Au(001) on SrF2(111) (fluorite structure) by r2SCAN+rVV10 -> spacing 2.68 Å
Ni(001)–LaScO3(001) interface by r2SCAN+rVV10 -> spacing 1.52 Å
Pd(001) on N-ended Ta2N(0001) (ε-Fe2N structure) by r2SCAN+rVV10 -> spacing 1.67 Å
La(111)–LaScO3(001) interface by r2SCAN+rVV10 -> spacing 1.69 Å
Ca(111) on HfSi(210) (FeB structure) by r2SCAN+rVV10 -> spacing 2.28 Å
Au(111) on AlF3(01−12) (rhombohedral trifluoride structure) by r2SCAN+rVV10 -> spacing 2.56 Å
CuAu(101) on Mg-ended KMgF3(001) (cubic perovskite structure) by r2SCAN+rVV10 -> spacing 2.48 Å
Ni(111) on Y2Si2O7(110) (thortveitite structure) by r2SCAN+rVV10 -> spacing 2.07 Å